Computed values

Fe1 Lu1 Te3 [Pm$\bar{3}$m] | PET-OMat-S (machine-learned potential) | C$_{11}$ 31.20 GPa | C$_{12}$ 42.03 GPa | C$_{44}$ -8.48 GPa
Pt1 Si1 [Pm$\bar{3}$m] | MACE-MPA-0 (machine-learned potential) | C$_{11}$ 176.1 GPa | C$_{12}$ 201.3 GPa | C$_{44}$ 2.87 GPa
Al1 As1 In2 N2 [P3m1] | DFT-PBEsol (remark: doubtful: the cell is unstable against strain in DFT) | C$_{11}$ 152.0 GPa | C$_{12}$ 71.90 GPa | C$_{13}$ 31.14 GPa | C$_{33}$ 96.07 GPa | C$_{44}$ -46.70 GPa
Nb6WC2O5 [P3m1] | PET-OMAD-S (machine-learned potential) | C$_{11}$ 370.6 GPa | C$_{12}$ 124.1 GPa | C$_{13}$ 40.79 GPa | C$_{33}$ 76.57 GPa | C$_{44}$ -45.43 GPa
rock-salt VH [Fm$\bar{3}$m] | DFT-PBEsol (remark: doubtful: the cell is unstable against strain in DFT) | C$_{11}$ 199.8 GPa | C$_{12}$ 221.9 GPa | C$_{44}$ -27.27 GPa
I4 Ta1 [P4/mcc] | DFT-PBE | C$_{11}$ 2.10 GPa | C$_{12}$ 0.00 GPa | C$_{13}$ 0.15 GPa | C$_{33}$ 67.02 GPa | C$_{44}$ -0.29 GPa
Na2 S4 Si1 Sr1 [I$\bar{4}$2m] | PET-MAD-S 1.6 (machine-learned potential) | C$_{11}$ 70.84 GPa | C$_{12}$ 11.48 GPa | C$_{13}$ 21.25 GPa | C$_{33}$ 63.70 GPa | C$_{44}$ 13.96 GPa
NaScTe2 [I4/mcm] | PET-OMat-S+D3(BJ) (machine-learned potential) (remark: doubtful: the cell is unstable against strain in DFT) | C$_{11}$ 16.93 GPa | C$_{12}$ 31.97 GPa | C$_{13}$ 10.86 GPa | C$_{33}$ 82.49 GPa | C$_{44}$ -10.71 GPa
RuSi2 [Fm-3m], on the lattice of CoSi2 | SevenNet-l3i5 (machine-learned potential) | C$_{11}$ 156.4 GPa | C$_{12}$ 218.8 GPa | C$_{44}$ -80.53 GPa
TiNbC [R3m] | MACE-MPA-0 (machine-learned potential) | C$_{11}$ 325.7 GPa | C$_{12}$ 141.2 GPa | C$_{13}$ 86.10 GPa | C$_{33}$ 235.7 GPa | C$_{44}$ 1.37 GPa
Ba1 Ga1 Li3 Te4 [P$\bar{4}$3m] | PET-OMAD-S (machine-learned potential) | C$_{11}$ 41.32 GPa | C$_{12}$ 20.45 GPa | C$_{44}$ -2.45 GPa
Ag2 Mn1 Si1 [Fm$\bar{3}$m] | revPBE (remark: doubtful: the cell is unstable against strain in DFT) | C$_{11}$ 79.66 GPa | C$_{12}$ 92.79 GPa | C$_{44}$ 44.58 GPa
Ge1 O4 Zn3 [P3m1] | SevenNet-0 (machine-learned potential) | C$_{11}$ 126.8 GPa | C$_{12}$ 105.8 GPa | C$_{13}$ 67.86 GPa | C$_{33}$ 160.4 GPa | C$_{44}$ -237.2 GPa
fcc W | PET-OMat-S (machine-learned potential) (remark: doubtful: the cell is unstable against strain in DFT) | C$_{11}$ 74.42 GPa | C$_{12}$ 373.5 GPa | C$_{44}$ -64.74 GPa
Lu1 O3 Y1 [P3m1], using the LaYO$_3$ cell parameters | MACE-MPA-0 (machine-learned potential) | C$_{11}$ 118.9 GPa | C$_{12}$ 61.54 GPa | C$_{13}$ 27.70 GPa | C$_{33}$ 78.09 GPa | C$_{44}$ -15.69 GPa
Mo1 Ni1 [P$\bar{6}$m2] | DFT-PBEsol (remark: doubtful: the cell is unstable against strain in DFT) | C$_{11}$ 260.4 GPa | C$_{12}$ 325.4 GPa | C$_{13}$ 153.5 GPa | C$_{33}$ 428.5 GPa | C$_{44}$ 94.17 GPa
LiPTe2 [R3m] | PET-MAD-S 1.6 (machine-learned potential) | C$_{11}$ 23.24 GPa | C$_{12}$ 55.20 GPa | C$_{13}$ 8.69 GPa | C$_{33}$ 31.39 GPa | C$_{44}$ 3.94 GPa
Bi2OTe2 [P4/nmm] | PET-OMat-S+D3(BJ) (machine-learned potential) | C$_{11}$ 83.40 GPa | C$_{12}$ 50.97 GPa | C$_{13}$ 46.22 GPa | C$_{33}$ 58.72 GPa | C$_{44}$ -0.17 GPa
AuMn [Pm-3m], on the lattice of VMn | PET-OMat-S (machine-learned potential) | C$_{11}$ 418.2 GPa | C$_{12}$ 453.4 GPa | C$_{44}$ 254.1 GPa
Mn4 N1 [P$\bar{4}$3m] | MACE-MPA-0 (machine-learned potential) | C$_{11}$ 98.18 GPa | C$_{12}$ 84.33 GPa | C$_{44}$ -9.39 GPa
body-centered cubic Ni | DFT (r2SCAN) (remark: doubtful: the cell is unstable against strain in DFT) | C$_{11}$ 155.3 GPa | C$_{12}$ 242.1 GPa | C$_{44}$ 170.8 GPa
SnCu [P4/mmm], on the lattice of AlCu | PET-OMAD-S (machine-learned potential) | C$_{11}$ 407.9 GPa | C$_{12}$ 276.0 GPa | C$_{13}$ 329.7 GPa | C$_{33}$ 407.2 GPa | C$_{44}$ 60.15 GPa
Bi2 Cd1 [P6/mmm], using the TlBi$_2$ cell parameters | PET-OMAD-S (machine-learned potential) | C$_{11}$ 49.63 GPa | C$_{12}$ 51.41 GPa | C$_{13}$ 15.48 GPa | C$_{33}$ 79.90 GPa | C$_{44}$ 4.92 GPa
cuprite-type Ag2O [Pn-3m] | r²SCAN+rVV10 | C$_{11}$ 88.17 GPa | C$_{12}$ 88.91 GPa | C$_{44}$ -2.55 GPa
In5 Zn1 [R32] | MACE-MPA-0 (machine-learned potential) | C$_{11}$ 39.67 GPa | C$_{12}$ 40.50 GPa | C$_{13}$ 31.31 GPa | C$_{33}$ 43.18 GPa | C$_{44}$ -3.54 GPa
Sc1 Te2 Tl1 [P4/mmm] | PET-OMat-S (machine-learned potential) | C$_{11}$ 45.96 GPa | C$_{12}$ 56.60 GPa | C$_{13}$ 27.40 GPa | C$_{33}$ 85.62 GPa | C$_{44}$ -1.84 GPa
Cd1 O3 V1 [P4mm] | MACE-MPA-0 (machine-learned potential) | C$_{11}$ 97.31 GPa | C$_{12}$ 50.92 GPa | C$_{13}$ 32.46 GPa | C$_{33}$ 49.25 GPa | C$_{44}$ -99.89 GPa
As2 Co2 Ni1 Pd1 [P$\bar{6}$2m] | PET-OMat-S (machine-learned potential) | C$_{11}$ 179.3 GPa | C$_{12}$ 195.2 GPa | C$_{13}$ 132.2 GPa | C$_{33}$ 157.6 GPa | C$_{44}$ -33.88 GPa
Co3 Mn1 [Pm$\bar{3}$m] | DFT (r2SCAN) (remark: doubtful) | C$_{11}$ 135.0 GPa | C$_{12}$ 145.1 GPa | C$_{44}$ 85.07 GPa
Cu1 Ta1 [P$\bar{6}$m2] | EAM (force field) | C$_{11}$ 76.17 GPa | C$_{12}$ 251.6 GPa | C$_{13}$ 53.84 GPa | C$_{33}$ 243.9 GPa | C$_{44}$ 27.84 GPa
O4 Sn3 Zn1 [P4mm] | rVV10 (remark: doubtful: the cell is unstable against strain in DFT) | C$_{11}$ 91.66 GPa | C$_{12}$ 82.31 GPa | C$_{13}$ 14.64 GPa | C$_{33}$ 25.02 GPa | C$_{44}$ -5.02 GPa
β-Sn$_3$N$_4$ | PBE+D3(BJ) (remark: doubtful) | C$_{11}$ 99.70 GPa | C$_{12}$ 144.6 GPa | C$_{13}$ 65.64 GPa | C$_{33}$ 233.9 GPa | C$_{44}$ 35.33 GPa